[HSE06] orthorhombic Al3W6Nb2Ta in No. 71 (remark: doubtful: it relaxed to a cell whose proportions differ from the given one's by over 8%): cell volume per atom = 16.2 Å3/atom